- Pb2MgSTeSe in Cm: r2SCANh computed Eg 1.2 eV
- Ag2MnSnS4 in I-4: r2SCANh computed Eg 1.6 eV [measured: Ag2MnSnS4 (monoclinic): band gap 2.0 eV]
- Ag4Zn2TiGeTe8 in C2: HSE06 computed Eg 1.3 eV
- TiMnO4 in P2_1/c, +2% biaxial strain in (001), no Poisson relaxation: HSE06 computed Eg 1.9 eV
- C6H8S4 in P1, under 4 GPa: MVS computed Eg 2.1 eV
- Na2AuCoO4 in Pm, under 8 GPa: HSE06 computed Eg 3.4 eV
- SbAlCl6 in C2/m, ε_biax = +1% in the (010) plane: r2SCAN50 computed Eg 7.1 eV
- YTiNbIr2 in I-4m2: vdW-DF-cx computed Eg 0.0 eV
- Hf8Ru3Pd in P4/mmm: PBEsol computed Eg 0.0 eV
- Pb2AlTaO6 in R-3: mBJ computed Eg 3.6 eV
- Cu3As2O8 in P-1: PBEsol (remark: not the ground state) computed Eg 0.0 eV
- Cs2LuInI6 in P4/mmm: HSE06 computed Eg 0.0 eV